DFT results

BAs (F-43m) with Te on 3.12% of the As sites (1.1×10²¹ cm⁻³) (periodic array of neutral dopants, at the undoped r2SCAN lattice, no spin-orbit coupling) was studied in HSE06 on r2SCAN geometries (remark: not checked against measurements), where its shift on doping of the lowest level into which the conduction band edge splits equals -0.127 eV, its spectral weight of the lowest level into which the conduction band edge splits equals 84 %, its shift on doping of the second-lowest level into which the conduction band edge splits equals -0.035 eV and its spectral weight of the second-lowest level into which the conduction band edge splits equals 15 %.
2H-WSe2 (space group P63/mmc) doped with 2.0×10²¹ cm⁻³ oxygen occupying 6.25% of the selenium sites (bulk layered crystal, periodic array of neutral dopants, at the undoped r2SCAN+rVV10 lattice, no spin-orbit coupling) was studied in HSE06 on r2SCAN+rVV10 geometries (remark: not checked against measurements), where its shift on doping of the lowest level into which the conduction band edge splits equals -0.090 eV, its spectral weight of the lowest level into which the conduction band edge splits equals 8 %, its shift on doping of the second-lowest level into which the conduction band edge splits equals 0.082 eV, its spectral weight of the second-lowest level into which the conduction band edge splits equals 50 %, its shift on doping of the third-lowest level into which the conduction band edge splits equals 0.176 eV and its spectral weight of the third-lowest level into which the conduction band edge splits equals 16 %.
P3̅m1 HfS2 with Nb at 1.7×10²¹ cm⁻³ on 11.1% of Hf sites (bulk layered crystal, periodic array of neutral dopants, at the undoped r2SCAN+rVV10 lattice, no spin-orbit coupling) was studied in r2SCAN on r2SCAN+rVV10 geometries (remark: not checked against measurements; its carriers are neither clearly free nor bound; the conduction band edge is ill-defined), where its shift on doping of the lowest level into which the conduction band edge splits (majority spin) equals -0.579 eV, its spectral weight of the lowest level into which the conduction band edge splits (majority spin) equals 53 %, its shift on doping of the second-lowest level into which the conduction band edge splits (majority spin) equals 0.331 eV and its spectral weight of the second-lowest level into which the conduction band edge splits (majority spin) equals 38 %.
2H-MoSe2 (P63/mmc) with Tc on 4.17% of the Mo sites (6.7×10²⁰ cm⁻³) (bulk layered crystal, periodic array of neutral dopants, at the undoped r2SCAN+rVV10 lattice, site symmetry mm2, no spin-orbit coupling) was studied in r2SCAN on r2SCAN+rVV10 geometries (remark: not checked against measurements; another form is close in energy, and other methods may prefer it), where its shift on doping of the lowest level into which the conduction band edge splits (minority spin) equals -0.071 eV, its spectral weight of the lowest level into which the conduction band edge splits (minority spin) equals 56 %, its shift on doping of the second-lowest level into which the conduction band edge splits (minority spin) equals 0.027 eV, its spectral weight of the second-lowest level into which the conduction band edge splits (minority spin) equals 30 %, its shift on doping of the third-lowest level into which the conduction band edge splits (minority spin) equals 0.147 eV and its spectral weight of the third-lowest level into which the conduction band edge splits (minority spin) equals 8 %.
SiGe (F-43m) with O on 3.12% of the Ge sites (7.3×10²⁰ cm⁻³) (ordered alloy, periodic array of neutral dopants, at the undoped r2SCAN lattice, site symmetry mm2, no spin-orbit coupling) was studied in LAK on r2SCAN geometries (remark: not checked against measurements), where its shift on doping of the lowest level into which the conduction band edge splits equals -0.041 eV, its spectral weight of the lowest level into which the conduction band edge splits equals 69 %, its shift on doping of the second-lowest level into which the conduction band edge splits equals 0.092 eV and its spectral weight of the second-lowest level into which the conduction band edge splits equals 20 %.
Within r2SCAN meta-GGA, InAlP2 (P-4m2) with O on 3.12% of the P sites (6.8×10²⁰ cm⁻³) (ordered alloy, periodic array of neutral dopants, at the undoped r2SCAN lattice, no spin-orbit coupling) (remark: not checked against measurements) is found to have a shift on doping of the lowest level into which the conduction band edge splits (majority spin) of 0.035 eV, a spectral weight of the lowest level into which the conduction band edge splits (majority spin) of 50 %, a shift on doping of the second-lowest level into which the conduction band edge splits (majority spin) of 0.119 eV and a spectral weight of the second-lowest level into which the conduction band edge splits (majority spin) of 37 %.
MgZnO2 (Pmc21) with Mo on 3.12% of the Mg sites (6.6×10²⁰ cm⁻³) (ordered alloy, periodic array of neutral dopants, at the undoped r2SCAN lattice, site symmetry 1, no spin-orbit coupling) was studied in r2SCAN meta-GGA (remark: not checked against measurements; another form is close in energy, and other methods may prefer it), where its shift on doping of the lowest level into which the conduction band edge splits (majority spin) equals -0.166 eV, its spectral weight of the lowest level into which the conduction band edge splits (majority spin) equals 64 %, its shift on doping of the second-lowest level into which the conduction band edge splits (majority spin) equals 0.127 eV and its spectral weight of the second-lowest level into which the conduction band edge splits (majority spin) equals 35 %.
sulfur-doped AlSb (F-43m) with a dopant concentration of 5.4×10²⁰ atoms/cm³ (3.12% of the antimony replaced) (periodic array of neutral dopants, at the undoped r2SCAN+rVV10 lattice, no spin-orbit coupling) was studied in TASK on r2SCAN geometries (remark: not checked against measurements; its carriers are neither clearly free nor bound; the conduction band edge is ill-defined), where its shift on doping of the lowest level into which the conduction band edge splits equals -0.166 eV, its spectral weight of the lowest level into which the conduction band edge splits equals 46 %, its shift on doping of the second-lowest level into which the conduction band edge splits equals 0.039 eV and its spectral weight of the second-lowest level into which the conduction band edge splits equals 47 %.
manganese-doped SiGe (F-43m) with a dopant concentration of 3.7×10²⁰ atoms/cm³ (1.56% of the germanium replaced) (ordered alloy, periodic array of neutral dopants, at the undoped r2SCAN lattice, no spin-orbit coupling) was studied in LAK on r2SCAN geometries (remark: not checked against measurements; its carriers are neither clearly free nor bound), where its shift on doping of the lowest level into which the conduction band edge splits (minority spin) equals -0.044 eV, its spectral weight of the lowest level into which the conduction band edge splits (minority spin) equals 83 %, its shift on doping of the second-lowest level into which the conduction band edge splits (minority spin) equals 0.362 eV and its spectral weight of the second-lowest level into which the conduction band edge splits (minority spin) equals 10 %.
Within LAK on r2SCAN geometries, silicon-doped AlAs (F-43m) with a dopant concentration of 6.8×10²⁰ atoms/cm³ (3.12% of the arsenic replaced) (periodic array of neutral dopants, at the undoped r2SCAN lattice, no spin-orbit coupling) (remark: not checked against measurements) is found to have a shift on doping of the lowest level into which the conduction band edge splits of 0.026 eV, a spectral weight of the lowest level into which the conduction band edge splits of 67 %, a shift on doping of the second-lowest level into which the conduction band edge splits of 0.066 eV and a spectral weight of the second-lowest level into which the conduction band edge splits of 33 %.
Within HSE06 on r2SCAN+rVV10 geometries, 2H-MoTe2 (space group P63/mmc) with Si replacing 2.08% of the Te atoms (5.4×10²⁰ cm⁻³) (bulk layered crystal, periodic array of neutral dopants, at the undoped r2SCAN+rVV10 lattice, no spin-orbit coupling) (remark: not checked against measurements) is found to have a shift on doping of the lowest level into which the conduction band edge splits of -0.007 eV, a spectral weight of the lowest level into which the conduction band edge splits of 82 %, a shift on doping of the second-lowest level into which the conduction band edge splits of 0.064 eV and a spectral weight of the second-lowest level into which the conduction band edge splits of 9 %.
Within LAK on r2SCAN geometries, SiGe (F-43m) with Se on 1.56% of the Si sites (3.7×10²⁰ cm⁻³) (ordered alloy, periodic array of neutral dopants, at the undoped r2SCAN lattice, site symmetry -43m, no spin-orbit coupling) (remark: not checked against measurements; its carriers are neither clearly free nor bound; the conduction band edge is ill-defined) is found to have a shift on doping of the lowest level into which the conduction band edge splits of -0.256 eV, a spectral weight of the lowest level into which the conduction band edge splits of 27 %, a shift on doping of the second-lowest level into which the conduction band edge splits of 0.012 eV, a spectral weight of the second-lowest level into which the conduction band edge splits of 47 %, a shift on doping of the third-lowest level into which the conduction band edge splits of 0.134 eV and a spectral weight of the third-lowest level into which the conduction band edge splits of 24 %.
heavily magnesium-doped 3C-SiC (F-43m, doping concentration 3.0×10²¹ cm⁻³, 6.25% C-site substitution) (periodic array of neutral dopants, at the undoped r2SCAN lattice, site symmetry 3m, no spin-orbit coupling) was studied in r2SCAN meta-GGA (remark: not checked against measurements; another form is close in energy, and other methods may prefer it), where its shift on doping of the lowest level into which the conduction band edge splits equals -0.320 eV, its spectral weight of the lowest level into which the conduction band edge splits equals 44 %, its shift on doping of the second-lowest level into which the conduction band edge splits equals 0.097 eV, its spectral weight of the second-lowest level into which the conduction band edge splits equals 20 %, its shift on doping of the third-lowest level into which the conduction band edge splits equals 0.166 eV and its spectral weight of the third-lowest level into which the conduction band edge splits equals 30 %.
Within r2SCAN meta-GGA, GaAlAs2 (space group P-4m2) with 6.25% of the As atoms replaced by S (1.4×10²¹ cm⁻³) (ordered alloy, periodic array of neutral dopants, at the undoped r2SCAN lattice, no spin-orbit coupling) (remark: not checked against measurements) is found to have a shift on doping of the lowest level into which the conduction band edge splits of -0.216 eV, a spectral weight of the lowest level into which the conduction band edge splits of 47 %, a shift on doping of the second-lowest level into which the conduction band edge splits of -0.066 eV and a spectral weight of the second-lowest level into which the conduction band edge splits of 49 %.
2H-MoTe2 (P63/mmc) with N on 1.56% of the Te sites (4.1×10²⁰ cm⁻³) (bulk layered crystal, periodic array of neutral dopants, at the undoped r2SCAN+rVV10 lattice, no spin-orbit coupling) was studied in TASK on r2SCAN+rVV10 geometries (remark: not checked against measurements; its carriers are neither clearly free nor bound), where its shift on doping of the lowest level into which the conduction band edge splits (minority spin) equals 0.006 eV, its spectral weight of the lowest level into which the conduction band edge splits (minority spin) equals 20 %, its shift on doping of the second-lowest level into which the conduction band edge splits (minority spin) equals 0.066 eV and its spectral weight of the second-lowest level into which the conduction band edge splits (minority spin) equals 64 %.
2H-MoTe2 (space group P63/mmc) doped with 1.6×10²¹ cm⁻³ iodine occupying 6.25% of the tellurium sites (bulk layered crystal, periodic array of neutral dopants, at the undoped r2SCAN+rVV10 lattice, site symmetry 3m, no spin-orbit coupling) was studied in r2SCAN on r2SCAN+rVV10 geometries (remark: not checked against measurements; another form is close in energy, and other methods may prefer it; its carriers are neither clearly free nor bound; the conduction band edge is ill-defined), where its shift on doping of the lowest level into which the conduction band edge splits equals -0.527 eV, its spectral weight of the lowest level into which the conduction band edge splits equals 35 %, its shift on doping of the second-lowest level into which the conduction band edge splits equals 0.110 eV and its spectral weight of the second-lowest level into which the conduction band edge splits equals 46 %.